DFT results

monoclinic Ca2 Mg1 Sn3 Te6 (space group C2/m, #12) was studied in r²SCAN+rVV10, where its bulk modulus K equals 44 GPa.
tetragonal Mg1 Sc2 Sn1 (space group P4/mmm, #123) was studied in r²SCAN, where its bulk modulus K equals 66 GPa.
tetragonal Al6 Ga1 Zn1 (space group P4/mmm, #123) was studied in r²SCAN, where its bulk modulus K equals 86 GPa.
orthorhombic Cu2 Ga1 Sr1 Zn1 (space group Imm2, #44) was studied in r²SCAN, where its bulk modulus K equals 67 GPa.
Within r²SCAN+rVV10, cubic Cs3 Sb1 Se3 (space group P213, #198) is found to have a bulk modulus K of 13 GPa.
Within r²SCAN, Sc2Mn3Al (space group C2) is found to have a bulk modulus K of 71 GPa.
benitoite-type BaSi4O9 was studied in r²SCAN, where its bulk modulus K equals 147 GPa.
orthorhombic Lu2 O5 Zr1 (space group Cmcm, #63) was studied in r²SCAN, where its bulk modulus K equals 159 GPa.